* the reaction Sc(CH3NCH2)* → Sc* + CH3NCH2* on Sc/Si-terminated ScSi(010) (axes c < a < b): rev-vdW-DF2 Sc-C distance in the transition state (breaking bond) 3.11 Å, magnitude of the transition state's imaginary frequency (rigid slab) 146 cm-1, net Bader charge on the adsorbate in the transition state -0.73 e, zero-point correction to the forward barrier -0.07 eV